Calculated properties

amorphous HfO2 with 6.7 OH groups/nm², surface O atom (bonded to 3 Hf, and to Hf of the adsorbate; 2.7 Å below the adsorbate-free surface's top heavy atom) beside the adsorbed product of the step O-Hf(NEtMe)3* + H2O → O-Hf(NEtMe)2(OH)* + HNEtMe (earlier: Hf(NEtMe)4 binds at O-H and loses NEtMe as HNEtMe), 0.84 nm⁻² coverage by HSE06 ΔSCF on r2SCAN+rVV10 geometries (remark: its lab check passed, but had no case like this; one small patch, and a learned potential made the glass; the product may have lower forms) => O 1s binding energy (referenced to the vacuum level of the adsorbate-free surface, calibrated to one measured line) 534.96 eV, oxygen 1s core-electron binding energy shift (ΔCEBE) from the same level in the substrate 0.61 eV